Calculated properties

MoPt3 [Pmmm], Ni substituting for Pt (next to 4 Mo and 8 Pt), 16.7% Ni / r2SCAN+rVV10+SOC / electronic density of states near the Fermi level (within about 0.4 eV) 0.822 states/eV per atom